{"formula": "KAgO", "sg": "P4/nmm", "xc": "mBJ", "remark": "doubtful", "harmonic mean of the directional hole effective masses [m0]": 3.191}
{"formula": "KAgH₂F₄", "sg": "I422, No. 97", "xc": "vdW-DF2", "remark": "doubtful", "harmonic mean of the directional hole effective masses [m0]": 3.836}
{"formula": "In₃P₂As", "sg": "Pmn2₁, No. 31", "xc": "DFT-r2SCAN", "harmonic mean of the directional hole effective masses [m0]": 0.128}
{"formula": "Ir₄BiSb₃P₄", "sg": "P1, No. 1", "xc": "DFT-PBEsol", "remark": "doubtful", "harmonic mean of the directional hole effective masses [m0]": 0.424}
{"formula": "Cs₂CaCd₂S₄", "sg": "C2/m, No. 12", "xc": "WC", "harmonic mean of the directional hole effective masses [m0]": 0.768}
{"formula": "ordered In₁.₅Al₀.₅S₃", "sg": "Cm, No. 8", "xc": "r2SCAN+D4", "harmonic mean of the directional hole effective masses [m0]": 0.881}
{"formula": "Zn₃STe₂", "sg": "P3m1, No. 156", "xc": "DFT-r2SCAN", "harmonic mean of the directional hole effective masses [m0]": 0.255}
{"formula": "Ag₂ScF₅", "sg": "Immm, No. 71", "xc": "DFT (LDA)", "harmonic mean of the directional hole effective masses [m0]": 2.732}
{"formula": "KAg₂SbSe₃S", "sg": "Cm, No. 8", "xc": "DFT-r2SCAN", "remark": "doubtful: it relaxed to a cell whose proportions differ from the given one's by over 8%", "harmonic mean of the directional hole effective masses [m0]": 0.579}
{"formula": "GaNbO₄", "sg": "Pnc2, No. 30", "xc": "r2SCAN+rVV10", "remark": "doubtful", "harmonic mean of the directional hole effective masses [m0]": 2.066}
{"formula": "TiGeO₄", "sg": "I-4m2, No. 119", "case": "-2.4% equibiaxial strain in (001)", "xc": "DFT-r2SCAN", "remark": "doubtful", "harmonic mean of the directional hole effective masses [m0]": 2.477}
{"formula": "Li2ReCl6", "sg": "R-3", "xc": "HSE06+D3(BJ)", "remark": "doubtful", "harmonic mean of the directional hole effective masses [m0]": 2.024}
{"formula": "ordered In₀.₂Al₀.₈P", "sg": "I-4, No. 82", "xc": "DFT-PBEsol", "harmonic mean of the directional hole effective masses [m0]": 0.319, "isotropic shear modulus μ (Hill approximation) [GPa]": 42.75, "Young's modulus E in the Hill approximation [GPa]": 109.4, "C11 [GPa]": 130.7, "C12 [GPa]": 53.79}
{"formula": "BaIn2O4", "sg": "P21/m", "xc": "DFT-r2SCAN", "harmonic mean of the directional hole effective masses [m0]": 1.477}
{"formula": "RbLi₂F₃", "sg": "Immm, No. 71", "xc": "r2SCAN-L", "remark": "doubtful", "harmonic mean of the directional hole effective masses [m0]": 2.368}
{"formula": "LiAgIn₂S₄", "sg": "I-4, No. 82", "xc": "r2SCAN+D3(BJ)-ATM", "harmonic mean of the directional hole effective masses [m0]": 0.560}